Simulation summary

Calculations on TiVO₄(OH) [P1̄, No. 2] with r²SCAN+U+rVV10 yield a magnetization M of 0.00 μB/atom.
With DD-r²SCANH with spin-orbit coupling, we obtain for InAl(PO₄)₂ [C2/m, No. 12] a theoretical bandgap of 7.18 eV.
With HSE, we obtain for Zn₃Ga₄Al₃Ge₃N₁₃ [C222₁, No. 20] a theoretical direct band gap of 3.51 eV and a theoretical E_g (with SOC) of 3.51 eV.
With r²SCAN, we obtain for the (10-12) surface of Ni5BeGe3 [P63/mcm] (no spin) a surface energy of 1.22 J m-2.
Calculations on Zr₃O₃N₂ [C2/c, No. 15] with r²SCAN yield a bulk modulus B_0 of 169 GPa.
Calculations on ScNb₃Mo₂N₆ [P6̄, No. 174] with r²SCAN yield a shear modulus μ of 232 GPa and an elastic modulus of 562 GPa.
With r²SCAN+D4, we obtain for GaGe2Si15Te2 [C2/m] a theoretical density of 3.35 g/cm^3 and a signed distance to the hull of all other phases (positive above) of 27 meV atom⁻¹.
Calculations on NaBeN [P4/nmm] with r²SCAN yield a formation energy per atom of -0.66 eV atom⁻¹.
Calculations on Sc₂SbAs [P4/nmm, No. 129] with r²SCAN yield a magnetization M of 0.00 μB/atom.
With r²SCAN, we obtain for Li₃GaN₂ (lithium gallium nitride) [Ia3̄, No. 206] a theoretical density of 3.61 g/cm^3, a signed distance to the hull of all other phases (positive above) of -149 meV atom⁻¹ and an E_coh of 3.52 eV atom⁻¹. As measured, Li3GaN2 (Ia-3) has a density of 3.35 g/cm³ (cubic, experimental, not X-ray density).
Calculations on HgC₁₂F₂₃ [P1̄, No. 2] with r²SCAN yield a r2SCAN electronic dielectric constant of 2.06.
Calculations on CaLaGe₃ [Cmcm, No. 63] with r²SCAN yield a shear modulus μ of 27 GPa and an elastic modulus of 71 GPa.
Calculations on RhBiSb [P2₁/c, No. 14] with r²SCAN+rVV10 yield a theoretical density of 10.35 g/cm^3, a signed distance to the hull of all other phases (positive above) of -10 meV atom⁻¹, an E_coh of 4.10 eV atom⁻¹ and a Fermi-level density of states of 0.09 per eV per atom.
With r²SCAN, we obtain for Ca₂RuO₆ [P4₂/mnm, No. 136] (remark: the magnetic order is undecided) a maximum magnetic moment on an individual atom of 0.16 μ_B, a magnetization of 0.00 T and an E(lowest non-FM order) − E(FM) of 0.0 meV per magnetic atom.
With GGA-PBEsol, we obtain for the (114) surface of Pt₅Cu [I4/mmm, No. 139] a surface energy of 1.96 J m-2.
Calculations on KLaHf2Au4Ga4 [P-6m2] with r²SCAN+rVV10 yield a theoretical density of 10.30 g/cm^3, a signed distance to the hull of all other phases (positive above) of 24 meV atom⁻¹, an E_coh of 4.41 eV atom⁻¹ and a Fermi-level density of states of 0.47 per eV per atom.
With r²SCAN, we obtain for the (010) surface of AgMg8Cd7Te16 [P1] a surface energy of 0.28 J m-2.
With r²SCAN, we obtain for HgGa2O4 [Fd-3m] a magnetization M of 0.00 μB/atom.
With r²SCAN, we obtain for the (10-2) surface of PbGeS4 [P21/c] a surface energy of 0.15 J m-2.
With r²SCAN, we obtain for HfSn₃O₈ [Cmmm, No. 65] a theoretical density of 7.49 g/cm^3, a signed distance to the hull of all other phases (positive above) of 27 meV atom⁻¹ and an E_coh of 5.54 eV atom⁻¹.
With rev-vdW-DF2, we obtain for SrH₂S₄ [P2₁, No. 4] a magnetization M of 0.00 μB/atom.
Calculations on La₂InAlO₆ [P2₁/c, No. 14] with r²SCANh yield an average volume per atom of 12.4 Å^3/atom.
Calculations on As₂Te₂Se [R3̄m, No. 166] with r²SCAN yield a vertical energy spacing from the valence band edge to the next band below of 0.97 eV.
With r²SCAN, we obtain for Ti₇C₆ [P1̄, No. 2] a theoretical density of 4.74 g/cm^3, a signed distance to the hull of all other phases (positive above) of 0 meV atom⁻¹, an E_coh of 7.03 eV atom⁻¹ and a Fermi-level density of states of 0.24 per eV per atom.